crystal; case; theory; remark; singlet–triplet splitting E(T) − E(S) [kJ/mol]
gaseous RhO(Me-amd)(CO)2; Me-amd: N,N'-dimethylacetamidinate; r2SCAN-D4//ωB97X-D3(BJ); a species has a lower, rearranged form; 13.9
gaseous Ni(Me-amd)2; Me-amd: N,N'-dimethylacetamidinate; ωB97M-V//ωB97X-D3(BJ); -; 24.0